With r2SCAN meta-GGA, we obtain for monoclinic KCe(NH2)4 (C2/c) a net magnetic moment μ of 0.07 μB per atom.